CGe15 in P1, neutral vacant Ge site (site 2 of 15), 32-atom cell, Ge-rich
functional: SCAN
remark: doubtful: it includes the strain energy of another functional's geometry
energy of formation: 2.78 eV

LaPd2Sc in P4/mmm, neutral vacant La site, 32-atom cell, from the pure elements
functional: r2SCAN+SOC
energy of formation: 0.74 eV

CoPd6Zn in P4/mmm, neutral Co vacancy, 32-atom cell, from the pure elements
functional: r2SCAN+rVV10
remark: doubtful: it includes the strain energy of another functional's geometry
energy of formation: 1.38 eV

ordered Sc2AsSe0.5S0.5 in P2/m, neutral vacant Sc site (next to 3 As, 2 S and 1 Se), 32-atom cell, from the pure elements
functional: HSE06
remark: doubtful: it includes the strain energy of another functional's geometry
energy of formation: 2.03 eV